{"formula": "diamond cubic Si", "sg": "Fd-3m", "case": "Pt on Si's site next to Sn on Si's site, in its lowest form at each charge", "xc": "hybrid DFT (HSE06)", "remark": "a charge isn't stable at this strain", "ΔEf at -2% biaxial strain in the (001) plane, lowest-energy defect orientation, q = -1, EF = E_VBM [meV]": -135}
{"formula": "zinc-blende AsGa", "sg": "F-43m", "case": "vacancy–N complex (V_Ga–N_As), global-minimum configuration found for each charge state", "xc": "hybrid DFT (HSE06)", "remark": "it may have changed its form", "ΔEf at -2% biaxial strain in the (001) plane, lowest-energy defect orientation, q = -2, EF = E_VBM [meV]": -623}
{"formula": "zinc-blende GaP", "sg": "F-43m", "case": "N on P's site next to a vacancy of Ga, in its lowest form at each charge", "xc": "hybrid DFT (HSE06)", "remark": "it may have changed its form; not checked against measurements", "ΔEf at -2% biaxial strain in the (001) plane, lowest-energy defect orientation, q = -2, EF = E_VBM [meV]": -598}
{"formula": "C", "sg": "Fd-3m", "case": "Al on C's site next to N on C's site, in its lowest form at each charge", "xc": "hybrid DFT (HSE06)", "remark": "a charge isn't stable at this strain", "ΔEf at -2% biaxial strain in the (001) plane, lowest-energy defect orientation, q = +1, EF = E_VBM [meV]": 997, "ΔEf at +2% biaxial strain in the (001) plane, lowest-energy defect orientation, q = +1, EF = E_VBM [meV]": -791, "ΔE_form (+1% strain, uniaxial stress ∥ [110], q = +1, EF at VBM, most stable orientation) [meV]": -215}